Q: What does DFT-LDA give for monoclinic PdAsP (Cc, monoclinic)?
A: The K0 is 112 GPa.

Task: estimate the SevenNet-l3i5 (machine-learned potential) result for ZrTiN (Cmmm).
Answer: K0 185 GPa

Task: estimate the SevenNet-l3i5 (machine-learned potential) result for monoclinic Ge9Sn2C (Cm, monoclinic).
Answer: K0 64 GPa

Q: What does PET-OMat-S (machine-learned potential) give for hexagonal HfZr2W3N6 (P-6, hexagonal)?
A: The K0 is 277 GPa.

Q: What does Stillinger-Weber (force field) give for Cd4SeS2Te (Pm)?
A: The K0 is 54 GPa.

Task: estimate the PET-OMat-S (machine-learned potential) result for rhombohedral In4GaP5 (R3m, rhombohedral).
Answer: K0 60 GPa

Q: What does EAM (force field) give for monoclinic AgPtAu (C2/c, monoclinic)?
A: The K0 is 178 GPa.

Q: What does DFT (PBEsol) give for trigonal AlIn2F9 (P-3m1, trigonal)?
A: The K0 is 103 GPa.

Task: estimate the DFT (PBE) result for RuRhAgAl (F-43m).
Answer: K0 181 GPa

Task: estimate the Stillinger-Weber (force field) result for rhombohedral Cd4HgTe5 (R3m, rhombohedral).
Answer: K0 43 GPa

Q: What does PET-OMAD-S (machine-learned potential) give for Ti2NbVSi8 (C222)?
A: The K0 is 151 GPa.

Task: estimate the MACE-MPA-0 (machine-learned potential) result for MoSiO4 (Cmmm).
Answer: K0 228 GPa